crystal & symmetry & system & theory & remark & result \\
\hline
alpha-quartz SiO$_{2}$ & - & substitutional C on the Si site adjacent to an interstitial Li atom, charge +1, C2 symmetry, local vibrational mode: the 2nd highest of 3, in a phonon gap & PBEsol at r²SCAN's lattice & its lab check passed, but had no case like this & harmonic wavenumber 923 cm^-1 \\
diamond cubic Si & Fd-3m & interstitial H next to interstitial O, charge -1, Cs symmetry, local vibrational mode: the 2nd highest of 5, an asymmetric Si-O-Si stretch & RPBE at r²SCAN's lattice & - & harmonic frequency calculated in the 64-atom host supercell with one k-point 999 cm^-1 \\